Calculations on a sheet of MoSeTe (space group R3m) (5 layers) with SevenNet-0+D3(BJ) (machine-learned potential) yield an energy of cleavage of 0.58 J m⁻².
Calculations on a freestanding sheet of trigonal InGaSe₂ (space group P-3m1) (3 layers) with PBE+D3(BJ) yield an energy of cleavage of 0.30 J m⁻².
Calculations on the (001) facet of orthorhombic MgPb (space group Pmma) (21.4 Å film) with DFT (PBEsol) yield a N(E) within ~0.2 eV of E_F of 0.421 states/eV per atom.
With DFT (PBEsol), we obtain for tetragonal SrFePdGe₂ (space group I-4m2) a net magnetic moment μ of 0.40 μB/atom.
With DFT (PBE), we obtain for the (110) facet of orthorhombic W₂MoGe₂Si₄ (space group Imm2) (9.3 Å film) a nearest-neighbor distance averaged over all atoms of 2.552 Å, a vertical distance between the film's topmost and bottommost nuclei of 8.568 Å and a closest atom–atom distance of 2.503 Å.
With DFT (PBEsol), we obtain for the (111) facet of cubic elemental tantalum (Ta) (space group Im-3m) (4.7 Å film) a surface formation energy of 3.01 J m⁻². When Ta (Im-3m) is measured, the mean surface energy is 2.5 J/m² (solid at melting point).
With DFT (PBE), we obtain for orthorhombic Ti₂GaAl (space group Pmmm) a N(E) within ~0.4 eV of E_F of 0.818 states/eV per atom.
With DFT (PBEsol), we obtain for the (11-20) facet of trigonal PdTeSe (space group P3m1) (7.9 Å film) an electron work function of 4.74 eV.
With DFT (PBE), we obtain for a neutral vacancy on the nitrogen sublattice (V_N) (site 5 of 7) in monoclinic W₆MoN₇ (space group Cm) (42-atom cell, from the pure elements) a formation enthalpy of -0.49 eV.
With BLYP, we obtain for a neutral vacancy on the nitrogen sublattice (V_N) (site 1 of 4) in α-trisilicon tetranitride (28-atom cell, N-rich) (remark: doubtful: it includes the strain energy of another functional's geometry) a formation enthalpy of 5.46 eV.
With PBE+D3(BJ), we obtain for InGaAlP3 (space group Imm2) a theoretical minimum vertical band gap of 1.536 eV.
With DFT (PBE), we obtain for a neutral vacancy on the gallium sublattice (V_Ga) (site 1 of 2) in monoclinic ScGa₂Al₃N₆ (space group Cm) (36-atom cell) a total magnetic moment per cell of 3.001 μ_B and a largest local magnetic moment (spin contribution) of 0.433 μ_B.
Calculations on a zirconium substitutional on tantalum (Zr_Ta) in monoclinic TaNbW₂ (space group P2/m) (12.5% Zr) with DFT (PBEsol) yield a cell parameter a of 2.790 Å, a lattice parameter b of 4.539 Å, a unit-cell edge length c of 5.304 Å, an average bond length at the dopant site (8 nearest neighbors) of 2.808 Å and a ΔV/V (per-atom volumes) of 0.532 %.
With DFT-LDA, we obtain for the (010) facet of orthorhombic FeNiB₂ (space group Amm2) (5.6 Å film) a surface formation energy of 3.53 J m⁻².
Calculations on a freestanding sheet of trigonal HfSSe (space group P3m1) (1 layer) with PET-OMat-S+D3(BJ) (machine-learned potential) yield an energy of cleavage of 0.40 J m⁻².
Calculations on the (10-10) facet of trigonal HfTi₂N₃ (space group P-3m1) (10.7 Å film) with DFT (PBE) yield a nearest-neighbor distance averaged over all atoms of 2.060 Å, a vertical distance between the film's topmost and bottommost nuclei of 9.480 Å and a closest atom–atom distance of 1.962 Å.
With DFT (PBE), we obtain for the (100) facet of orthorhombic AlGa₂N₃ (space group Imm2) (7.9 Å film) an E_vac − E_VBM of 5.56 eV.
With DFT (PBE), we obtain for a neutral vacancy on the tellurium sublattice (V_Te) in cubic palladium ditelluride (PdTe₂) (space group Pa-3) (24-atom cell, Te-rich) (remark: doubtful: it includes the strain energy of another functional's geometry) a formation enthalpy of 1.33 eV.
Calculations on the (110) facet of orthorhombic CoNiSi₂ (space group Pmm2) (6.5 Å film) with DFT (PBEsol) yield a nearest-neighbor distance averaged over all atoms of 2.291 Å, a vertical distance between the film's topmost and bottommost nuclei of 4.401 Å and a closest atom–atom distance of 2.211 Å.
Calculations on the (110) surface of ZnO (space group P42/mnm) (5.9 Å film) with HSE06@PBE yield a theoretical electronic band gap of 3.25 eV. In the lab, bulk ZnO (P63mc) shows a band gap of 3.3 eV (298 K).
Calculations on monoclinic SnGeSi₂O₈ (space group Pm) with SCAN yield a theoretical maximum bandgap in the neighbourhood of the Fermi energy of 3.043 eV and a theoretical highest occupied to lowest unoccupied eigenvalue gap of 3.043 eV.
With vdW-DF, we obtain for the (11-20) facet of WC-type niobium(III) nitride (5.9 Å film) (remark: doubtful: it includes the strain energy of another functional's geometry) a surface formation energy of 2.88 J m⁻².
With HSE06 hybrid DFT, we obtain for the (001) facet of CaCl2-type calcium dibromide (8.6 Å film) a theoretical electronic band gap of 5.66 eV.
Calculations on a neutral vacancy on the sulfur sublattice (V_S) (site 3 of 4) in trigonal InGa₃S₄ (space group P3m1) (32-atom cell, from the pure elements) with PBE+D4 (remark: doubtful: it includes the strain energy of another functional's geometry) yield a formation enthalpy of 3.45 eV.
With PET-OMat-S (machine-learned potential), we obtain for the (110) facet of tetragonal gadolinium dicarbide (GdC₂) (space group I4/mmm) (13.0 Å film) (remark: not the ground state) a surface formation energy of 0.54 J m⁻².
Calculations on neutral interstitial oxygen (Oᵢ) in fluorite calcium difluoride (48-atom cell, F-rich) with DFT (PBEsol) yield a formation enthalpy of 3.55 eV.
With PBE+D3(BJ), we obtain for trigonal AlGa₇N₈ (space group P3m1) (remark: doubtful: it includes the strain energy of another functional's geometry) a formation enthalpy of -0.81 eV atom⁻¹.
With PET-MAD-S 1.6 (machine-learned potential), we obtain for trigonal SnGe₄C (space group P3m1) an average volume per atom of 21.0 A^3/atom.
With PBE+D3(BJ), we obtain for a freestanding sheet of monoclinic PtSSe (space group P2₁/m) (2 layers) an EA of 4.63 eV.
With rVV10, we obtain for the (100) surface of TiSi (space group Cmmm) (3.6 Å film) an electron work function of 3.91 eV.
Calculations on an iridium substitutional on osmium (Ir_Os) (site 2 of 2) in rhombohedral osmium monosilicide (OsSi) (space group R3) (under +1% of biaxial strain in the (111) plane, 25% Ir) with DFT (PBEsol) yield a cell parameter a of 6.774 Å, a unit-cell edge length c of 8.237 Å, an average bond length at the dopant site (4 nearest neighbors) of 2.424 Å and a ΔV/V (per-atom volumes) of 0.618 %.
With DFT (PBEsol), we obtain for a neutral Ga vacancy (6-fold site) in Ru3Ga4 (space group P-1) (35-atom cell) a N(E) within ~0.4 eV of E_F of 0.733 states/eV per atom.